Simulation summary

| Compound | Case | Functional | Remark | Result |
|---|---|---|---|---|
| the gas-phase ion-pair formation e⁻ + RhClBr2 → RhClBr⁺ + Br⁻ + e⁻ | - | PBE0-D3(BJ)//ωB97X-D3(BJ) | not checked against measurements; a ground state's spin is unsure | thermochemical threshold energy at 0 K 8.21 eV |
| P-4m2 Si3Ge with 2.08% of the Si atoms replaced by P (7.5×10²⁰ cm⁻³) | ordered alloy, periodic array of neutral dopants, site beside 4 Si, at the undoped r2SCAN lattice, site symmetry -42m, no spin-orbit coupling | HSE06 on r2SCAN geometries | not checked against measurements; another form is close in energy, and other methods may prefer it; the sampled k-points may miss some valleys | Fermi level above the conduction band edge 0.367 eV |